Within r²SCAN+rVV10, a C atom (in C6H15O3Si; bonded to 3 H and C; one of 3 alike) of reacted Si(OEt)4 (split into C6H15FO3Si (with F from the slab, with no bond to the surface) and C2H5O (on Si)) on Si(100)-(2×1), with one F on each dimer atom (coverage 0.85 per nm²) (remark: other products may be lower) is found to have a length of the C–H bond of 1.09 Å, an internuclear distance of the carbon-carbon bond of 1.51 Å and a height relative to the topmost heavy atom of the surface before adsorption of 2.3 Å.